crystal; functional; remark; formation energy (gas-phase references: CH4, NH3, H2) [eV]
CH3C(CH3)NCCHN adsorbed on Al/Co-terminated CoAl(110); r2SCAN+rVV10//rev-vdW-DF2; "the same calculation in rev-vdW-DF2 missed its lab check; the energy of spin polarization is rev-vdW-DF2's; the slab's lower magnetic state isn't used"; 5.18